Simulation summary

As measured, unstrained MgAl2O4 (Fd-3m) has a refractive index of 1.72 (mean index). Within r2SCAN, magnesium aluminum oxide spinel in Fd-3m (+1.5% uniaxial strain along [111], other dimensions held) is found to have a power reflection coefficient at 589 nm of 6.584 %, an index of refraction n for 589 nm light of 1.690, an imaginary part of the refractive index at 589 nm of 0.000, an index of refraction n for 193 nm light of 1.941 and an imaginary part of the refractive index at 193 nm of 0.146.
Within r2SCAN, tetragonal Al4PNSb2 in I-42m is found to have a computed band gap of 0.0 eV.
Fe3CoSi4 in R3 was studied in LDA (remark: doubtful: it includes the strain energy of another functional's geometry), where its enthalpy of formation equals -0.7 eV per atom.
Within PBEsol+DMFT, monoclinic VMnB6 in Cm is found to have a max. long-lived d moment (PM state) of 0.600 μB, a largest instantaneous d-shell magnetic moment of 1.937 μB and a m*/m_band of 1.656.
tetragonal GaFeMnV in P42/mmc was studied in r2SCAN (remark: doubtful: the cell isn't fully relaxed), where its DOS near EF (about ±0.4 eV) equals 0.729 states/eV per atom, its spin polarization near the Fermi level equals -19.79 %, its largest on-site spin moment equals 3.076 μB and its relative energy vs. F-43m ordering equals 28.65 meV/atom.
Within LDA, trigonal H2Ca2O3 in P-3m1 (+1.6% uniaxial strain along [11-20], other dimensions held) is found to have a computed band gap of 3.7 eV.
Within SOGGA, monoclinic GaCsSe2 in C2/c is found to have a bulk modulus B0 of 14 GPa.
Within PBEsol, Mg2CdZn2Se5 in I-4m2 (remark: without LO-TO splitting) is found to have an ω_max(Γ) of 333 cm-1.